First-principles data

We ran rev-vdW-DF2 on splitting of chemisorbed CH₃CH(CH₃)O into adsorbed CH₃CHCH₃ and an oxygen adatom on Al-terminated Al₃Ti(110) (remark: this method missed its lab check; the barrier may be too low, as DFT didn't follow the whole path) and found that its reaction barrier measured from the adsorbed reactant is 0.72 eV.

We ran optB88-vdW//rev-vdW-DF2 on the reaction SiCH3* → CH3* + Si* on Si-terminated MnP-type RhSi(011) (axes b < a < c) (remark: the same calculation in rev-vdW-DF2 missed its lab check) and found that its reaction barrier measured from the adsorbed reactant is 1.06 eV.

We ran RPBE//rev-vdW-DF2 on CHOH(ads) → COH(ads) + H(ads) on Si-terminated C54-phase TiSi₂(111) and found that its reaction barrier measured from the adsorbed reactant is 0.68 eV.

When the surface reaction Ru(C₂H₅)(CO)_ads → Ru(C₂H₅)_ads + CO_ads over Ru(0001) is calculated with rev-vdW-DF2 (remark: this method missed its lab check), the reaction barrier measured from the adsorbed reactant is 0.29 eV.

When the reaction Al(CH3CH(CH2)CH3)2(CH3O)* → Al(CH3CH(CH2)CH3)2* + CH3O* on Al-terminated Al3Ta(110) is calculated with r2SCAN+rVV10//rev-vdW-DF2 (remark: the same calculation in rev-vdW-DF2 missed its lab check; a bond is so stretched that an adsorbate may be little more than its pieces), the reaction barrier measured from the adsorbed reactant is 0.89 eV.

When the dissociation of adsorbed CH₂CHCO into adsorbed CHCHCO and H on Co(0001) is calculated with r2SCAN+rVV10//rev-vdW-DF2 (remark: the same calculation in rev-vdW-DF2 missed its lab check), the reaction barrier measured from the adsorbed reactant is 0.55 eV.

We ran optB88-vdW//rev-vdW-DF2 on the reaction ScCp2* → Sc(cyclo[CCHCHCHCH])(Cp)* + H* on Al/Sc-terminated Al3Sc(111) (remark: the same calculation in rev-vdW-DF2 missed its lab check) and found that its reaction barrier measured from the adsorbed reactant is 0.87 eV.

When SiClCH₃* decomposition to CH₃* + SiCl* on an Ni-terminated δ-Ni₂Si(100) slab with axes labelled so that b < a < c is calculated with r2SCAN+rVV10//rev-vdW-DF2 (remark: the same calculation in rev-vdW-DF2 missed its lab check), the reaction barrier measured from the adsorbed reactant is 0.85 eV.

We ran optB88-vdW//rev-vdW-DF2 on H₂O(ads) → OH(ads) + H(ads) on NiSi(010) (Ni/Si termination, b < a < c) (remark: the same calculation in rev-vdW-DF2 missed its lab check) and found that its reaction barrier measured from the adsorbed reactant is 0.15 eV and its energy of the activated complex relative to the reactant in the gas phase is -0.41 eV.

When the reaction CH2CHO* → CHCHO* + H* on W(110) is calculated with r2SCAN+rVV10//rev-vdW-DF2 (remark: the same calculation in rev-vdW-DF2 missed its lab check), the reaction barrier measured from the adsorbed reactant is 0.43 eV.

We ran RPBE//rev-vdW-DF2 on the reaction Al(iPr-amd)I2* → Al(iPr-amd)I* + I* on Al/Co-terminated CoAl(110) (iPr-amd: N,N'-diisopropylacetamidinate) (remark: an adsorbate has partly split; the program warned about an electronic state) and found that its reaction barrier measured from the adsorbed reactant is 0.15 eV.

We ran r2SCAN+rVV10//rev-vdW-DF2 on the dissociation of adsorbed CH₃C(CH₂)N into adsorbed CH₃C(CH)N and H on Mo(321) (remark: the same calculation in rev-vdW-DF2 missed its lab check) and found that its reaction barrier measured from the adsorbed reactant is 0.52 eV.

We ran optB88-vdW//rev-vdW-DF2 on Ti(HCl)NCl₂* → TiNCl₂* + HCl* on N/Ti-terminated TiN(100) (remark: the same calculation in rev-vdW-DF2 missed its lab check; a bond is so stretched that an adsorbate may be little more than its pieces; freeing the products takes more than this barrier; a reactant or product has no intact minimum) and found that its reaction barrier measured from the adsorbed reactant is 0.05 eV.

When SiI* dissociation to I* + Si* over Si-terminated CoSi₂(111) is calculated with optB88-vdW//rev-vdW-DF2 (remark: the same calculation in rev-vdW-DF2 missed its lab check), the reaction barrier measured from the adsorbed reactant is 0.34 eV.

We ran r2SCAN+rVV10//rev-vdW-DF2 on the reaction cyclo[CCCHCHCH]* → CHCHCHCC* on Al-terminated θ-CuAl2(001) (remark: the same calculation in rev-vdW-DF2 missed its lab check; the surface itself rearranges) and found that its reaction barrier measured from the adsorbed reactant is 1.75 eV.

We ran r2SCAN+rVV10//rev-vdW-DF2 on the reaction Ta((CH3)3CN)(N(CH3)2)3(NH3)* → Ta((CH3)3CN)(N(CH3)2)3(NH2)* + H* on N-terminated ε-TaN(10-11) (remark: the same calculation in rev-vdW-DF2 missed its lab check; further bonds break past the saddle) and found that its reaction barrier measured from the adsorbed reactant is 0.40 eV.

We ran rev-vdW-DF2 on the reaction RhCl(CO)2* → Rh(CO)2* + Cl* on Rh(111) precovered with 23.8 B per nm² (1.01 nm² cell) (remark: this method missed its lab check on clean surfaces' barriers; the surface itself rearranges; an adsorbed state may be short-lived; it may split as it lands; the layer has a lower arrangement that the search missed; the barrier may be too high, as the path starts above the reactants' lowest state; the saddle has no imaginary mode on a rigid slab; the layer rearranges into a lower form than its reference) and found that its reaction barrier measured from the adsorbed reactant is 0.41 eV.

When the reaction cyclo[C(CH3)(NCH3)N(CH3)Si]* → SiN(C(CH3)(NCH3))(CH3)* on Ir(111) is calculated with r2SCAN+rVV10//rev-vdW-DF2 (remark: the same calculation in rev-vdW-DF2 missed its lab check), the reaction barrier measured from the adsorbed reactant is 0.55 eV.

When the dissociation of adsorbed Mo(NH₃)I into adsorbed Mo(NH₂)I and H on Mo/N-terminated β-Mo₂N(001) is calculated with rev-vdW-DF2 (remark: this method missed its lab check), the reaction barrier measured from the adsorbed reactant is 0.78 eV.

We ran optB88-vdW//rev-vdW-DF2 on splitting of chemisorbed CH₂OH into adsorbed CHOH and a hydrogen adatom on Si-terminated Mo₃Si(110) (remark: the same calculation in rev-vdW-DF2 missed its lab check) and found that its reaction barrier measured from the adsorbed reactant is 1.02 eV.

We ran rev-vdW-DF2 on the reaction Al(CH2CHCH2)(N(CH3)2)2* → Al(N(CH3)2)2* + CH2CHCH2* on Al/Rh-terminated RhAl(110) (remark: this method missed its lab check) and found that its reaction barrier measured from the adsorbed reactant is 0.72 eV and its energy of the activated complex relative to the reactant in the gas phase is -2.49 eV.

We ran rev-vdW-DF2 on the H-elimination step cyclo[C(CH₂)CCHCHCH]* → cyclo[C(CH)CCHCHCH]* + H* on an Pt(111) slab (remark: this method missed its lab check) and found that its reaction barrier measured from the adsorbed reactant is 0.97 eV.

We ran RPBE//rev-vdW-DF2 on CH₃OH* → CH₃O* + H* on the Si-terminated tetragonal MoSi₂(112) surface and found that its reaction barrier measured from the adsorbed reactant is 0.52 eV and its energy of the activated complex relative to the reactant in the gas phase is 0.32 eV.

When the reaction CHNH* → CNH* + H* on Ni(111) is calculated with RPBE//rev-vdW-DF2, the reaction barrier measured from the adsorbed reactant is 0.63 eV.